Calculated properties

Calculations on InBN2 (space group P-4m2) (under an applied pressure of 1.5 GPa) with HSEsol yield a computed direct band gap of 1.966 eV.

With GLLB-SC, we obtain for Rb2TeBr6 (space group I4/m) a computed direct band gap of 3.709 eV.

With HSE06, we obtain for cadmium oxide (space group P6_3/mmc) a computed direct band gap of 1.365 eV. Experimentally, CdO (rocksalt, Fm-3m) has a smallest direct gap of 2.3 eV (optical band gap).

Calculations on ordered MgS0.5Te0.5 (space group P3m1) (+2.25% biaxial (0001) strain at constant perpendicular cell length) with LDA yield a computed direct band gap of 1.354 eV.